Crystal & Case & Method & Remark & Result \\
\hline
amorphous phase of In-Ga-Zn-O with 2:1:3 cation stoichiometry & O atom (bonded to 1 In, 1 Ga and 2 Zn at 1.85 to 2.26 Å), defect-free, quenched sample 6 & r2SCAN with semicore states & such values missed their lab check; a learned potential made the glass; the sign means little, as η is near 1 & ¹⁷O quadrupole coupling C_Q (eQV_zz/h) 2.07 MHz \\
the reaction MoH2Cp2* → MoH2(Cp)* + (Cp)* on Mo(110) & - & r2SCAN+rVV10//rev-vdW-DF2 & the same calculation in rev-vdW-DF2 missed its lab check; it probably has a faster way to split & E$_{TS}$ relative to the gas-phase reactant -4.72 eV \\